First-principles data

compound; system; functional; remark; shortest Cu-Cu distance within the cluster [Å]; shortest distance to a surface H atom [Å]; net Bader charge on the cluster [e]; net Hirshfeld spin moment on the cluster [μB]; adhesion energy against the free cluster frozen in this shape (positive if bound) [eV]
Cu4 on θ-TaN(0001) terminated by a full NH layer in place of the next N; most stable horizontal arrangement; GGA-PBEsol; "the flat form may be barely stable, or a saddle; an idealized termination"; 2.45; 1.80; 1.04; 0.0; 2.09